DFT results

atomic N adsorbed on bare monoclinic HfO2(-111) (coverage 0.76 per nm²) was studied in r2SCAN+rVV10 (remark: a bond of the surface opens), where its net charge of the adsorbed species by Bader partitioning equals -0.56 e, its VL shift upon adsorption equals 0.21 eV and its adsorbate spin magnetic moment from Hirshfeld partitioning (absolute value) equals 0.51 μB.

NH2 on the Ti-ended clean TiN(111) slab (1.08 intact molecules per nm²) was studied in r2SCAN+rVV10 (remark: the slab's magnetism is unchecked; the slab's magnetism is probably much exaggerated), where its net charge of the adsorbed species by Bader partitioning equals -0.75 e, its Φ(with adsorbate) − Φ(without adsorbate) equals -0.37 eV and its adsorbate spin magnetic moment from Hirshfeld partitioning (absolute value) equals 0.09 μB.

Within r2SCAN+rVV10, hexafluorobutadiene adsorbed on bare α-quartz SiO2(0001), closed by siloxane bridges (coverage 0.70 per nm², intact) is found to have a net charge of the adsorbed species by Bader partitioning of -0.01 e and a VL shift upon adsorption of 0.00 eV.

EtOH adsorbed on fluorinated rutile TiO2(110), with 5.2 terminal F and 5.2 bridging F per nm² (coverage 0.87 per nm², intact) was studied in r2SCAN+rVV10 (remark: the surface is metastable, as it has a lower form), where its net charge of the adsorbed species by Bader partitioning equals 0.17 e and its VL shift upon adsorption equals -0.94 eV.

Within rev-vdW-DF2, cyclo[C(CH)CCHCHCH] adsorbed on Pt(111) is found to have a net charge of the adsorbed species by Bader analysis of -0.14 e, a ΔΦ (after minus before adsorption) at one adsorbate per 1.29 nm² of -0.79 eV and an ω_max of the adsorbate (harmonic) of 3127 cm⁻¹.

PH2/Rh(211) was studied in rev-vdW-DF2 (remark: some starts fell apart, so it may be short-lived), where its net charge of the adsorbed species by Bader analysis equals 0.13 e, its ΔΦ (after minus before adsorption) at one adsorbate per 1.07 nm² equals -0.25 eV and its ω_max of the adsorbate (harmonic) equals 2328 cm⁻¹.

Within r2SCAN+rVV10, bis(1-dimethylamino-2-propoxo)copper adsorbed on bare Cu(111) (0.67 intact molecules per nm²) (remark: partly dissociated, with a bond stretched by over 18%) is found to have a net charge of the adsorbed species by Bader partitioning of -0.45 e, a Φ(with adsorbate) − Φ(without adsorbate) of -1.61 eV and an adsorbate spin magnetic moment from Hirshfeld partitioning (absolute value) of 0.00 μB.

Ge(100)-(2×1) with one Cl on each dimer atom and adsorbed CH4 (0.78 intact molecules per nm²) was studied in r2SCAN+rVV10, where its net charge of the adsorbed species by Bader partitioning equals 0.00 e and its VL shift upon adsorption equals -0.01 eV.

Within rev-vdW-DF2, Al(Me-amd)Cl adsorbed on Al/Co-terminated CoAl(110) (Me-amd: N,N'-dimethylacetamidinate) is found to have a net charge of the adsorbed species by Bader analysis of 0.55 e, a ΔΦ (after minus before adsorption) at one adsorbate per 0.91 nm² of -1.23 eV and an ω_max of the adsorbate (harmonic) of 3051 cm⁻¹.

butanal adsorbed on Mo(110), with half a layer of O in threefold hollows (2×1) (0.89 intact molecules per nm²) was studied in r2SCAN+rVV10, where its net charge of the adsorbed species by Bader partitioning equals -0.71 e and its Φ(with adsorbate) − Φ(without adsorbate) equals -0.38 eV.

Within r2SCAN+rVV10, MeOH adsorbed on Si(111), with one CH3 on each top Si atom (0.87 intact molecules per nm²) is found to have a net charge of the adsorbed species by Bader partitioning of 0.00 e and a VL shift upon adsorption of -0.07 eV.

Within r2SCAN+rVV10, AlCl3/diamond(100)-(2×1) with one H on every dimer atom (0.99 intact molecules per nm²) is found to have a net charge of the adsorbed species by Bader partitioning of -0.01 e and a VL shift upon adsorption of 0.49 eV.

Within rev-vdW-DF2, Mo(CH3NCH2)(N(CH3)2)3 adsorbed on Si-terminated Mo3Si(110) is found to have a net charge of the adsorbed species by Bader analysis of -1.80 e, a ΔΦ (after minus before adsorption) at one adsorbate per 2.03 nm² of -0.95 eV and an ω_max of the adsorbate (harmonic) of 3058 cm⁻¹.

SiF4 adsorbed on Ru(0001)-(2×2)-O with 0.25 ML O in hcp hollows (0.99 intact molecules per nm²) was studied in r2SCAN+rVV10, where its net charge of the adsorbed species by Bader partitioning equals -0.03 e and its Φ(with adsorbate) − Φ(without adsorbate) equals -0.23 eV.

BCl3 on θ-TaN(0001), clean Ta-terminated slab (1.12 intact molecules per nm²) was studied in r2SCAN+rVV10 (remark: the surface is metastable, as it has a lower form; at best metastable, as a reacted form is lower in r2SCAN+rVV10), where its net charge of the adsorbed species by Bader partitioning equals -1.12 e and its Φ(with adsorbate) − Φ(without adsorbate) equals -0.64 eV.

Within r2SCAN+rVV10, XeF2 adsorbate on non-crystalline InGaZnO4 with an areal density of 6.9 OH groups per nm² (0.86 intact molecules per nm²) (remark: one small patch, and a learned potential made the glass; the surface is metastable, as it has a lower form; at best metastable, as a reacted form is lower in r2SCAN+rVV10) is found to have a net charge of the adsorbed species by Bader partitioning of -0.02 e and a VL shift upon adsorption of 0.01 eV.

Within rev-vdW-DF2, BO adsorbed on Si-terminated PtSi(011) (axes b < a < c) is found to have a net charge of the adsorbed species by Bader analysis of -0.42 e, a ΔΦ (after minus before adsorption) at one adsorbate per 1.58 nm² of 0.00 eV and an ω_max of the adsorbate (harmonic) of 1250 cm⁻¹.

Ta(NMe2)5 adsorbed on bare Ir(111) (0.98 intact molecules per nm²) was studied in r2SCAN+rVV10 (remark: partly dissociated, with a bond stretched by over 18%), where its net charge of the adsorbed species by Bader partitioning equals 0.22 e and its Φ(with adsorbate) − Φ(without adsorbate) equals -2.14 eV.

cyclo[CH2CH2CH2CH2CH2CH] adsorbed on MoSi2(112), tetragonal polymorph, Si-terminated was studied in rev-vdW-DF2, where its net charge of the adsorbed species by Bader analysis equals -0.61 e, its ΔΦ (after minus before adsorption) at one adsorbate per 1.24 nm² equals -0.25 eV and its ω_max of the adsorbate (harmonic) equals 2958 cm⁻¹.

cyclo[CCCHCHCHCH] adsorbed on Ru/Si-terminated CsCl-type RuSi(110) was studied in rev-vdW-DF2, where its net charge of the adsorbed species by Bader analysis equals -0.86 e, its ΔΦ (after minus before adsorption) at one adsorbate per 0.97 nm² equals -0.62 eV and its ω_max of the adsorbate (harmonic) equals 3095 cm⁻¹.

Within r2SCAN+rVV10, atomic O adsorbed on fluorinated MgO(111), with 13.1 bridging F per nm² (at an adsorbate coverage of 1.09 per square nanometre) (remark: a bond of the surface opens) is found to have a net charge of the adsorbed species by Bader partitioning of -0.90 e, a VL shift upon adsorption of -0.04 eV and an adsorbate spin magnetic moment from Hirshfeld partitioning (absolute value) of 0.00 μB.

Within rev-vdW-DF2, OH on Al/Sc-terminated Al3Sc(111) is found to have a net charge of the adsorbed species by Bader analysis of -0.94 e, a ΔΦ (after minus before adsorption) at one adsorbate per 1.16 nm² of -0.39 eV and an ω_max of the adsorbate (harmonic) of 3597 cm⁻¹.

surface-bound SiH3SiH2SiH2 on silicon-terminated Mo5Si3(110) was studied in rev-vdW-DF2 (remark: a bond is so stretched that an adsorbate may be little more than its pieces; some starts fell apart, so it may be short-lived), where its net charge of the adsorbed species by Bader analysis equals -0.39 e, its ΔΦ (after minus before adsorption) at one adsorbate per 1.01 nm² equals -0.28 eV and its ω_max of the adsorbate (harmonic) equals 2132 cm⁻¹.

Within rev-vdW-DF2, AlH/W(110) is found to have a net charge of the adsorbed species by Bader analysis of 0.25 e, a ΔΦ (after minus before adsorption) at one adsorbate per 1.14 nm² of -0.29 eV and an ω_max of the adsorbate (harmonic) of 1343 cm⁻¹.